First-principles data

4H-SiC, H_i-O_i, energetically preferred configuration in each charge state by HSE06 (remark: not checked against measurements) → lowest principal value of the elastic dipole (positive if it expands the crystal) (charge -1, Fermi level at the valence band top) 9.4 eV, middle principal value of the elastic dipole (positive if it expands the crystal) (charge -1, Fermi level at the valence band top) 13.2 eV, highest principal value of the elastic dipole (positive if it expands the crystal) (charge -1, Fermi level at the valence band top) 31.9 eV